{"formula": "bare a-InGaZnO4 modified by 2:1 F-for-O replacement (0.9/nm²)", "case": "recoil ejection of GaF from the surface, kick along the outward normal to the group GaF as a whole with ligands that it shared with its neighbours, which has 3 Ga-O, 1 Ga-F and 1 F-In bonds to the surface and whose Ga lies 1.48 Å below the highest atom, 1.16 nm² cell at 0 K, one trajectory after a recoil of 17.18 eV, the departing fragment being the kicked atoms with any ligands that hung on them, less any that have broken away", "xc": "r²SCAN molecular dynamics", "remark": "a learned potential made the glass", "spin moment integrated in the departing fragment's atomic spheres at 82.48 fs [μB]": 0.00, "spin moment integrated in the departing fragment's atomic spheres at 103.62 fs [μB]": 0.00, "spin moment integrated in the departing fragment's atomic spheres at 126.56 fs [μB]": 0.00, "spin moment integrated in the departing fragment's atomic spheres at 158.11 fs [μB]": 0.00, "spin moment integrated in the departing fragment's atomic spheres at 191.11 fs [μB]": 0.00, "spin moment integrated in the departing fragment's atomic spheres at 224.11 fs [μB]": 0.00}
{"formula": "Si30B8O72 model of borosilicate glass with four B for every 15 Si", "case": "reaction Si-O + NH3 → Si-NH2 + H-O of one molecule with one Si-O bond, site selected as typical, Si–O distance 1.61 Å, first shell of 4 O for the attacked Si and 2 Si for the leaving O, Si–O–Si = 148°", "xc": "r²SCAN+rVV10", "remark": "barely checked against measurements; the glass is a bond-switching model; probably about 0.2 eV too low, to judge by coupled cluster on molecules", "ΔE‡ (relative to the separated gas molecule and glass) [eV]": 1.41, "reaction barrier measured from the molecule's most stable state beside the bond [eV]": 1.85}
{"formula": "monoclinic HfO2", "sg": "P21/c", "case": "Sc on Hf's site next to Sc on Hf's site, in its lowest form at each charge", "xc": "DD-r²SCAN", "remark": "the pair may not be bound; not checked against measurements", "relaxation volume in charge state -2 with the Fermi level at the valence band maximum [Å³]": 3.3, "V_rel (q = -2, E_F = CBM) [Å³]": 0.8, "biaxial strain coefficient of the formation energy ((001) plane, tensile strain positive) in charge state -2, Fermi energy at the valence-band maximum [meV/%]": -70, "strain sensitivity of the charged-state formation energy at the VBM, q = -2, uniaxial tensile stress along [100], signed per unit tensile strain [meV/%]": -99}
{"formula": "aqueous oxidation of the Si-As bond of SiH2(OH)-AsH2 (a cluster model of arsenic-doped silicon) by H2O2 with HF", "case": "3 extra waters included explicitly, relative to the preassociated etchant at 1 M, multistep oxidation path", "xc": "r²SCAN-D4/SMD//B3LYP-D4", "remark": "this method missed its lab check; no saddle was found, so a constrained structure stands in for it; in ωB97M-V/SMD it lies below a neighboring minimum, so is no barrier from that side", "ΔG‡(TS1) vs. separated reactants (Si–O formation + H transfer, 25 °C) [kJ/mol]": 46.2}